## Hf1 O2 (space group Pbcn, #60)
HSE06 results
calculated band gap Eg: 6.40 eV
measured: Hf1 O2 (monoclinic, P21/c): band gap 5.7 eV

## AgCuZn2 (space group I-4m2), neutral Cu-on-Zn antisite (site 1 of 2), 36-atom cell
r²SCAN results
D(E) averaged from about 0.4 eV below to about 0.4 eV above EF: 0.234 states/eV per atom